* InNb2O6 in C2/m, no. 12: r²SCAN mean atomic volume 14 Å3/atom